Computed values

* Ta₅Ag₃ [Cmm2]: PET-MAD-S 1.6 (machine-learned potential) (remark: without LO-TO splitting) top optical phonon 172 cm⁻¹
* CaPb₄S₅ [I4/m]: PET-OMat-S (machine-learned potential) (remark: without LO-TO splitting) top optical phonon 211 cm⁻¹
* Mg2GaO4 [I4/mmm]: MACE-MPA-0 (machine-learned potential) (remark: without LO-TO splitting) top optical phonon 705 cm⁻¹
* Pb₃HgSe₂Te₂ [R3̄m]: SevenNet-0 (machine-learned potential) (remark: without LO-TO splitting) top optical phonon 128 cm⁻¹
* Si₃As₄ [P4̄3m], -4.5% uniaxial strain along [111]: PET-MAD-S 1.6 (machine-learned potential) (remark: without LO-TO splitting) top optical phonon 446 cm⁻¹
* Ba₂CuCl₆ [I4/mmm]: SevenNet-0 (machine-learned potential) (remark: without LO-TO splitting) top optical phonon 345 cm⁻¹
* Ba4Zn6TlInSn8 [I-42m]: PET-OMat-S (machine-learned potential) (remark: without LO-TO splitting) top optical phonon 169 cm⁻¹
* Be₃CdMg₃S₇ [R3m]: PET-OMAD-S (machine-learned potential) (remark: without LO-TO splitting) top optical phonon 622 cm⁻¹
* Ta5Os [P4/mmm]: MACE-MPA-0 (machine-learned potential) (remark: without LO-TO splitting) top optical phonon 176 cm⁻¹
* RbHf₂Cl₆ [P3̄1m]: LDA (remark: without LO-TO splitting) top optical phonon 305 cm⁻¹
* C₉H₅N [P1̄], at 0.5 GPa: PET-OMat-S+D3(BJ) (machine-learned potential) (remark: without LO-TO splitting) top optical phonon 3161 cm⁻¹
* Ag₂Zn₃Tl₃ [R32]: PBEsol (remark: without LO-TO splitting) top optical phonon 184 cm⁻¹